According to DFT-PBE, Sn on the Zr site (Sn$_\text{Zr}$) in zirconium vanadium nitride Zr$_2$VN$_3$ (P$\bar{3}$m1) (25% Sn-doped) (remark: doubtful) has a DOS near E$_F$ (about ±0.4 eV) of 0.395 states/eV per atom.